Simulation summary

Within harmonic transition-state theory on RPBE//rev-vdW-DF2, Ru(CH3C(CH)C(CH2)CH3)(CO)3(a) → Ru(CO)3(a) + CH3C(CH)C(CH2)CH3(a) on ruthenium (10-15) is found to have a log10 of the forward rate constant in s⁻¹ (200 °C) of 8.9, a log10 of the forward rate constant in s⁻¹ (300 °C) of 9.6, a log10 of the forward rate constant in s⁻¹ (400 °C) of 10.1 and a log10 of the backward rate constant in s⁻¹ (300 °C, per site at unit coverages) of 9.1.
Within harmonic transition-state theory on r²SCAN+rVV10//rev-vdW-DF2, the reaction CH3NH* → CH3* + NH* on Mo(321) (remark: the same calculation in rev-vdW-DF2 missed its lab check on barriers) is found to have a log10 of the forward rate constant in s⁻¹ (200 °C) of -2.6, a log10 of the forward rate constant in s⁻¹ (300 °C) of 0.2, a log10 of the forward rate constant in s⁻¹ (400 °C) of 2.2 and a log10 of the backward rate constant in s⁻¹ (300 °C, per site at unit coverages) of -10.7.